Calculated properties

According to r2SCAN+rVV10, monoclinic Y2CuO2Cl3 (space group P2_1/m) has a magnetic moment of 0.00 μB/atom.
According to r2SCAN+rVV10, trigonal BaGeTeO6 (space group P312) has a magnetic moment of 0.00 μB/atom.
According to r2SCAN, orthorhombic MgCuP (space group Pnma) has a magnetic moment of 0.00 μB/atom.
At the r2SCAN+rVV10 level, Mg6MoH12 (space group R-3) shows a magnetic moment of 0.00 μB/atom.